Computed values

Crystal & Case & Functional & Remark & Result \\
\hline
In-Ga-Zn oxide (amorphous, 5:1:6 metal atomic ratio) & Zn atom (bonded to 4 O at 1.89 to 2.09 Å), defect-free, melt-quenched sample 3 & r2SCAN with semicore states & such values missed their lab check; a learned potential made the glass & quadrupole coupling C_Q of ⁶⁷Zn 20.9 MHz \\
V_O defect in a stack of a-HfO$_2$ sandwiched between Pt(111) electrodes & site in the amorphous HfO$_2$ film with 4 Hf bonds, 7.5 Å from the electrode's outermost plane at interface 1, 9.9×10¹³ cm⁻² & LAK & one site in one model; the defect moves or rebonds away from this site; includes another atom's leaving its site; includes a wider rearrangement of the stack; a lone defect's would differ; run without spin; not checked against measurements & formation energy at the electrode's Fermi level (against O2 molecules) 2.86 eV; scavenging energy to move this site's O into the electrode (negative if favourable) (between the electrode's inner atoms) 3.82 eV \\
3-layer WSe$_2$ slab with the stacking sequence AbA-CaC-AbA & site letters run upward, anions uppercase, doped between two symmetric gate electrodes, Fermi statistics at 300 K, nuclei fixed, step = V$_{above}$ − V$_{below}$ with each vacuum potential extrapolated to mid-height between the outermost atoms & rev-vdW-DF2 & the same calculation in r2SCAN+rVV10 missed its lab check & electrostatic potential step with 3×10¹³ holes per cm² 0.0 mV; electrostatic potential step with 1×10¹³ holes per cm² 0.0 mV; electrostatic potential step with 0.3×10¹³ holes per cm² 0.0 mV; electrostatic potential step with no carriers 0.0 mV; electrostatic potential step with 0.3×10¹³ electrons per cm² 0.0 mV; electrostatic potential step with 1×10¹³ electrons per cm² 0.0 mV \\
bcc W(110) / 4 atomic planes of bcc Ta(110) / hcp Ru(0001) junction & layers named in order from the bottom, domain matching 5:5:6 in surface cells, strain within 2.7%, close-packed rows offset in azimuth by 0° then 19° relative to the preceding layer & DFT (r2SCAN) & an idealized interface & interlayer spacing (between the Ta and the upper Ru) 2.32 Å; shortest Ta-Ru distance (between the Ta and the upper Ru) 2.51 Å \\